Calculated properties

monoclinic HfO2 (P21/c, no. 14), Sc atom occupying a Hf lattice site complexed with the H interstitial, charge +1, spin 1/2, about C1 symmetry, nucleus: Hf with 7 O at 2.02 to 2.26 Å, 2.15 Å from the atom with the most spin
functional: HSE
remark: the isotropic part lacks core polarization
¹⁷⁷Hf Fermi contact hyperfine interaction: -19.5 MHz
¹⁷⁷Hf anisotropic hyperfine parameter b (A∥ = a + 2b): -0.74 MHz